- thermal ALD of TiSi2 on Si-terminated C49-TiSi2(021) (axes a < c < b) from Ti(N(CH3)2)2Cl2, then SiH3N(CH3)2, doses: 10 Pa for 2 s then 100 Pa for 10 s, with 5 s purges: a mean-field microkinetic model on optB88-vdW//rev-vdW-DF2 (worse than guessing on published processes) (remark: this model missed its lab check; growth from the precursor alone may be false; the model has no sink for the precursor's carbon, so any that stays limits growth; no growth of TiSi2, with solid Si3N4 favoured; that may be false, as this functional puts deposition too far uphill; the precursor alone deposits more if its residues can form a compound) net Si growth per cycle (300 °C) 0.038 atoms/nm², net Ti growth per cycle (300 °C) 0.019 atoms/nm²